formula, space group, case, theory, ε(2-/3-) − Ev [eV], Ec − ε(2-/3-) [eV]
monoclinic hafnia, "P21/c, monoclinic", "Ag-for-Hf substitution (AgHf), net spin 1 μB at charge -2 and 0 μB at charge -3", HSE06 hybrid DFT, 2.98, 2.74